Computed values

tetragonal In1 La2 Rh5 Si2 [P4/mbm, #127] by r²SCAN → indium 5s occupation number per atom 1.1, indium 5s band centre (filled states only, Fermi level at zero) -6.15 eV, indium 5p occupation number per atom 2.2, indium 5p band centre (filled states only, Fermi level at zero) -2.70 eV, silicon 3p occupation number per atom 2.5, silicon 3p band centre (filled states only, Fermi level at zero) -4.38 eV